Pb4GeSe5 (space group I4)
functional: PBEsol
lowest optical phonon at the zone centre (negative if imaginary): 24.55 cm⁻¹

ScZrS (space group P4/nmm)
functional: MACE-MPA-0 (machine-learned potential)
lowest optical phonon at the zone centre (negative if imaginary): 90.01 cm⁻¹

Ni3CuAl2 (space group P4/mmm)
functional: PBEsol
lowest optical phonon at the zone centre (negative if imaginary): 148.3 cm⁻¹

CaY3Zr2N6 (space group C2/m)
functional: PBEsol
lowest optical phonon at the zone centre (negative if imaginary): 131.6 cm⁻¹

Co3NiCu3 (space group Imm2)
functional: r²SCAN
lowest optical phonon at the zone centre (negative if imaginary): 79.16 cm⁻¹

ordered InP0.4Sb0.6 (space group Immm)
functional: PBEsol
lowest optical phonon at the zone centre (negative if imaginary): 19.27 cm⁻¹

ordered Ti2CGe0.5Sn0.5 (space group P-6m2)
functional: PBEsol
lowest optical phonon at the zone centre (negative if imaginary): 80.18 cm⁻¹

SrZn2InGa (space group Imm2)
functional: MACE-MPA-0 (machine-learned potential)
lowest optical phonon at the zone centre (negative if imaginary): 61.87 cm⁻¹